Simulation summary

C15b MgCu4Sn, -2% biaxial strain in the (001) plane by r²SCAN+rVV10 => density of states within about 0.2 eV of the Fermi energy 0.141 states/eV per atom, strain energy per atom 8.356 meV per atom, mean in-plane normal stress in the tension-positive convention -4.900 GPa
RhAg4 (No. 87), +1.2% uniaxial strain along [001] by PBEsol => density of states within about 0.2 eV of the Fermi energy 0.481 states/eV per atom, strain energy per atom 0.560 meV per atom, uniaxial stress (tension positive) 0.977 GPa